ordered W0.5Mo0.5Si2 [P4/mmm], (101)-oriented surface, 8.9 Å film by PET-MAD-S 1.6 (machine-learned potential) => surface energy per unit area 2.4 J m-2
ordered Sn0.5Ge0.5O2 [I4_1md], (110)-oriented surface, 7.0 Å film by DFT (PBE) => surface energy per unit area 0.8 J m-2
InAlNSb [P3m1], (11-20)-oriented surface, 9.7 Å film by DFT (PBEsol) => surface energy per unit area 0.2 J m-2
sodium nitrite [Imm2], (010)-oriented surface, 10.8 Å film by LAK (remark: doubtful: it includes the strain energy of another functional's geometry) => surface energy per unit area 0.5 J m-2
Bi3SbSe3Te3 [Cm], (010)-oriented surface, 8.5 Å film by DFT (PBEsol) => surface energy per unit area 0.4 J m-2
LiPd2Cu [Fm-3m], (110)-oriented surface, 6.4 Å film by DFT (PBEsol) (remark: doubtful: it includes the strain energy of another functional's geometry) => surface energy per unit area 1.4 J m-2
NbRu2Ti [Fm-3m], (110)-oriented surface, 6.6 Å film by SevenNet-0 (machine-learned potential) => surface energy per unit area 1.5 J m-2
Pt2Mo-type VNi2 [Immm], (010)-oriented surface, 7.1 Å film by MEAM (force field) => surface energy per unit area 2.5 J m-2
Al2PAs [R3m], (11-20) surface, 5.9 Å film by r2SCAN meta-GGA (remark: doubtful: it includes the strain energy of another functional's geometry) => surface energy per unit area 1.0 J m-2
strontium nitride iodide [R-3m], (11-20)-oriented surface, 7.9 Å film by PBEsol+D3(BJ) => surface energy per unit area 0.9 J m-2
wurtzite zinc selenide, (10-10)-oriented surface, 7.0 Å film by DFT (PBEsol) (remark: doubtful: it includes the strain energy of another functional's geometry) => surface energy per unit area 0.4 J m-2 [observed: ZnSe (F-43m): surface energy 0.6 J/m² ((110) face, fracture energy, fracture experiments)]
magnesium metasilicate [C2/m], (100)-oriented surface, 20.7 Å film by DFT (PBE) (remark: doubtful: it includes the strain energy of another functional's geometry) => surface energy per unit area 0.8 J m-2
HfWCo2Si2 [Pmc2_1], (010)-oriented surface, 21.2 Å film by DFT-LDA (remark: doubtful: it includes the strain energy of another functional's geometry) => surface energy per unit area 3.2 J m-2
Fe2O3 [R-3c], (0001) surface, 8.9 Å film by SevenNet-0 (machine-learned potential) => surface energy per unit area 1.0 J m-2 [observed: Fe2O3 (R-3c): mean surface energy 1.35 J/m² (300 K)]
wurtzite cadmium telluride, (11-20)-oriented surface, 11.6 Å film by PBEsol+D3(BJ) => surface energy per unit area 0.5 J m-2
alumina [R-3], (11-20)-oriented surface, 7.2 Å film by CHGNet 0.3.0 (machine-learned potential) => surface energy per unit area 1.3 J m-2 [observed: Al2O3 (phase not stated): mean surface energy 0.905 J/m² (polycrystal)]